Computed values

Compound; Symmetry; System; Functional; Remark; Result
B1 Mo1 O3; R-3c, rhombohedral; temperature: 300, grain: 20; Boltzmann equation in PET-OMat, on a structure that the potential relaxed and DFT didn't; without scattering by spins; "phononic thermal conductivity κph parallel to the crystallographic b axis at 300 K from the BTE with a machine learning potential (MLP) 40.97 W/m·K; c-axis lattice thermal conductivity at 300 K from the Boltzmann transport equation with a machine-learned potential 37.91 W/m·K; average lattice thermal conductivity at 300 K for a grain size of 20 nm (BTE, machine-learning potential) 8.58 W/m·K"
NiPd4O5; P42/m; temperature: 300; Boltzmann equation in PET-OMat, on a structure that the potential relaxed and DFT didn't; without scattering by spins; "phononic thermal conductivity κph parallel to the crystallographic b axis at 300 K from the BTE with a machine learning potential (MLP) 39.57 W/m·K; c-axis lattice thermal conductivity at 300 K from the Boltzmann transport equation with a machine-learned potential 46.75 W/m·K"
sodium molybdenum oxide NaMoO2; R-3m, rhombohedral; temperature: 300; Boltzmann equation in PET-OMat, on a structure that the potential relaxed and DFT didn't; without scattering by spins; "phononic thermal conductivity κph parallel to the crystallographic b axis at 300 K from the BTE with a machine learning potential (MLP) 19.54 W/m·K; c-axis lattice thermal conductivity at 300 K from the Boltzmann transport equation with a machine-learned potential 4.81 W/m·K"
gallium vanadium oxide GaVO3; P-1, triclinic; temperature: 300; Boltzmann equation in PET-OMat, on a structure that the potential relaxed and DFT didn't; without scattering by spins; "phononic thermal conductivity κph parallel to the crystallographic b axis at 300 K from the BTE with a machine learning potential (MLP) 16.36 W/m·K; c-axis lattice thermal conductivity at 300 K from the Boltzmann transport equation with a machine-learned potential 15.05 W/m·K"
CoZnIn2; P42/mnm; temperature: 300; Boltzmann equation in PET-MAD, on a structure that the potential relaxed and DFT didn't; without scattering by electrons; "phononic thermal conductivity κph parallel to the crystallographic b axis at 300 K from the BTE with a machine learning potential (MLP) 2.28 W/m·K; c-axis lattice thermal conductivity at 300 K from the Boltzmann transport equation with a machine-learned potential 2.31 W/m·K"
O4 Sb1 V1; I4_1md, tetragonal; temperature: 300, grain: 50; Boltzmann equation in PET-OMat, on a structure that the potential relaxed and DFT didn't; without scattering by spins; "phononic thermal conductivity κph parallel to the crystallographic b axis at 300 K from the BTE with a machine learning potential (MLP) 22.08 W/m·K; c-axis lattice thermal conductivity at 300 K from the Boltzmann transport equation with a machine-learned potential 30.44 W/m·K; average lattice thermal conductivity at 300 K for a grain size of 50 nm (BTE, machine-learning potential) 10.05 W/m·K"
nickel aluminum oxide NiAl2O4; Imma, orthorhombic; temperature: 300; Boltzmann equation in PET-OMat, on a structure that the potential relaxed and DFT didn't; without scattering by spins; "phononic thermal conductivity κph parallel to the crystallographic b axis at 300 K from the BTE with a machine learning potential (MLP) 32.10 W/m·K; c-axis lattice thermal conductivity at 300 K from the Boltzmann transport equation with a machine-learned potential 31.69 W/m·K"
YTaRu4Sn2 intermetallic; P4/mmm, tetragonal; temperature: 300; Boltzmann equation in PET-MAD, on a structure that the potential relaxed and DFT didn't; without scattering by electrons; "phononic thermal conductivity κph parallel to the crystallographic b axis at 300 K from the BTE with a machine learning potential (MLP) 15.43 W/m·K; c-axis lattice thermal conductivity at 300 K from the Boltzmann transport equation with a machine-learned potential 10.11 W/m·K"